Crystal  Case  Functional  Remark  Result
atom of manganese in place of silicon at the coincidence boundary between (0001)-oriented ruthenium and the Si-terminated (111) face of CoSi2  one solute per 0.86 nm² of interface, lattice-matched at 7:13 surface cells with a 5.2° twist, mismatch strain of 2% and 2% taken up by Ru  DFT (r2SCAN)  not checked against measurements; an idealized interface, with no sites tried inside the Ru; the conductor would break within itself first  free-surface segregation energy from a substitutional site in bulk CoSi2 (negative if bound) (solute on the CoSi2 fracture surface) -0.72 eV
CoSi2(111)/wurtzite AlN(000-1) coincidence interface with Si and N terminations respectively, B on a Si site  one solute per 1.10 nm² of interface, lattice-matched at 9:13 surface cells with a 13.9° twist, mismatch strain of 0.7% and 0.7% taken up by AlN  DFT (r2SCAN)  not checked against measurements; an idealized interface, with no sites tried inside the AlN; the conductor would break within itself first; includes a transfer of charge that parted faces wouldn't have  free-surface segregation energy from a substitutional site in bulk CoSi2 (negative if bound) (solute on the AlN fracture surface) -4.28 eV